rocksalt CaO (Fm-3m)
functional: GW (G₀W₀@PBE)
theoretical minimum direct band gap: 6.212 eV
measured: smallest direct gap = 6.88 eV (NaCl type, single crystal, 2 K, direct gap at X point)